Tb4PdGa12 (space group Im-3m); DFT-r2SCAN (remark: 4f moments left out); net spin moment 0.00 Bohr magnetons per atom
Ba4Mo3O10 (space group I4/mmm); r2SCAN+U; net spin moment 0.00 Bohr magnetons per atom